According to r²SCAN, Si substituting for Bi in Bi2Ti4O11 in C2/m (1 in 4) has a computed widest gap near the Fermi level of 1.614 eV and a computed gap between filled and empty levels of 1.214 eV. In experiments on undoped Bi2Ti4O11 (monoclinic, C2/c), the optical gap is 3.24 eV (powder, UV-Vis diffuse reflectance).
At the BLYP level, a Hg-on-Li substitution in trigonal NbLiO3 (1 in 8) (remark: doubtful: it includes the strain energy of another functional's geometry) shows a substitution energy of 5.75 eV.
At the r2SCAN+D3(BJ) level, a neutral Bi-on-Se antisite in skippenite (Bi2Se2Te) in R-3m, no. 166 (35-atom cell, from the pure elements) shows a formation energy of 1.28 eV.
According to r²SCAN, the (010) surface of CoAl6 in Immm (3.8 Å film) has a work function of 4.26 eV.
According to rev-vdW-DF2, a neutral Se-on-Sb antisite (next to 3 Sb and 3 Se) in GeSb2Se2Te2 in R3m (28-atom cell) has a mean outward shift of the defect site's first shell of neighbours of 0.035 Å and a largest shift of a host atom of 0.169 Å.
According to PBE, a neutral Mo-on-Si antisite (next to 3 Mo, 5 Si and 2 W) in MoW2Si6 in Fmmm, no. 69 (27-atom cell, from the pure elements) (remark: doubtful: it includes the strain energy of another functional's geometry) has a formation energy of 3.90 eV.
At the PBE+D3(BJ) level, Pt3VSe8 in P-3m1, no. 164 shows a density of states within about 0.4 eV of the Fermi level of 0.383 states/eV per atom, a spin polarisation near the Fermi level of 42.67 % and a largest spin moment on one atom of 1.579 μB.
At the SCAN level, a neutral Sc-on-Al antisite (5-fold site) in Al3ScO6 in P-3m1, no. 164 (40-atom cell, from the pure elements) (remark: doubtful: it includes the strain energy of another functional's geometry) shows a formation energy of 0.05 eV.
At the PBEsol level, the Sn2Ge3S2Te3(010) surface in Cm, no. 8 (8.3 Å film) shows a surface energy of 0.30 J/m2.
At the PBE level, the FeMoP(010) surface in Pnma, no. 62 (3.6 Å film) (remark: doubtful) shows a work function of 4.71 eV.
At the PBEsol level, the TiO2(11-20) surface in P6222, no. 180 (6.7 Å film) shows a mean distance to the nearest neighbour of 1.810 Å, a distance between the film's outermost nuclei of 4.420 Å and a shortest distance between two atoms of 1.801 Å.
At the PBE level, Al4Ga2PAs2Sb3 in Pm shows a formation energy of -0.28 eV/atom.
At the MACE-MPA-0 (machine-learned potential) level, Ti2GeO6 in C2, no. 5 shows a bulk modulus of 19 GPa.
According to PBEsol, Si2As3PO14 in P1 has an electron effective mass of 0.49 m_e.
At the WC level, Ga3ScO6 in R3, no. 146 (remark: doubtful) shows a hole mass (harmonic mean over directions) of 1.957 m_e.
At the r²SCAN level, Al2GeSiO7 in Cm shows a volume of 10.4 Å³/atom.